DFT results

HSE06 on r2SCAN geometries run on a-InGaZnO4 at a low density of 4.75 g/cm³, O atom (bonded to 1 In, 1 Ga and 1 Zn; 3.58 Å from the defect) at interstitial H (charge +1; as a hydroxyl; nearest metals In at 2.6 Å, In at 2.6 Å, Ga at 2.8 Å, Zn at 3.4 Å and In at 3.5 Å) (remark: such values missed their lab check; a learned potential made the glass) finished: quadrupole coupling C_Q of ¹⁷O = 5.97 MHz